DFT results

Calculations on SrSnS2 (Pmc21) with PET-OMAD-S (machine-learned potential) yield a volume of 25.6 Å³ per atom.
Calculations on ZnSiN2 (R3m) with r2SCAN meta-GGA yield a volume of 10.5 Å³ per atom.